Computed values

## orthorhombic CoAlB3O8H (Fmm2)
r2SCAN, quasi-harmonic to first order results
mean linear thermal expansion coefficient at 300 K from r2SCAN: 4.2 ×10⁻⁶ K⁻¹
r²SCAN mean coefficient of linear thermal expansion (CLTE) between 300 and 1000 K: 6.5 ×10⁻⁶ K⁻¹
mode-averaged Grüneisen parameter at 300 K calculated with the r²SCAN functional: 1.05
constant-volume thermal pressure coefficient at 300 K from the r2SCAN functional: 3.09 MPa/K

## orthorhombic PaYCeO6 (Imm2)
r2SCAN, quasi-harmonic to first order results
mean linear thermal expansion coefficient at 300 K from r2SCAN: 9.6 ×10⁻⁶ K⁻¹
r²SCAN mean coefficient of linear thermal expansion (CLTE) between 300 and 1000 K: 10.7 ×10⁻⁶ K⁻¹
mode-averaged Grüneisen parameter at 300 K calculated with the r²SCAN functional: 2.22
constant-volume thermal pressure coefficient at 300 K from the r2SCAN functional: 5.66 MPa/K

## α-Al2O3
r2SCAN, quasi-harmonic to first order results
mean linear thermal expansion coefficient at 300 K from r2SCAN: 5.6 ×10⁻⁶ K⁻¹
r²SCAN mean coefficient of linear thermal expansion (CLTE) between 300 and 1000 K: 7.7 ×10⁻⁶ K⁻¹
mode-averaged Grüneisen parameter at 300 K calculated with the r²SCAN functional: 1.36
constant-volume thermal pressure coefficient at 300 K from the r2SCAN functional: 4.18 MPa/K
lab value: linear thermal expansion coefficient 9 10⁻⁶/K (hexagonal), Grüneisen parameter 1.286 (α-Al2O3 (trigonal), single crystal, 298 K, from Hill average bulk modulus, ultrasonic pulse)

## LuZrO3F (P21)
r2SCAN, quasi-harmonic to first order results
mean linear thermal expansion coefficient at 300 K from r2SCAN: 7.3 ×10⁻⁶ K⁻¹
r²SCAN mean coefficient of linear thermal expansion (CLTE) between 300 and 1000 K: 8.6 ×10⁻⁶ K⁻¹
mode-averaged Grüneisen parameter at 300 K calculated with the r²SCAN functional: 1.44
constant-volume thermal pressure coefficient at 300 K from the r2SCAN functional: 3.91 MPa/K

## hexagonal Os5Re4B (P-6m2)
r2SCAN, quasi-harmonic to first order results
mean linear thermal expansion coefficient at 300 K from r2SCAN: 4.7 ×10⁻⁶ K⁻¹
r²SCAN mean coefficient of linear thermal expansion (CLTE) between 300 and 1000 K: 5.0 ×10⁻⁶ K⁻¹
mode-averaged Grüneisen parameter at 300 K calculated with the r²SCAN functional: 2.01
constant-volume thermal pressure coefficient at 300 K from the r2SCAN functional: 5.65 MPa/K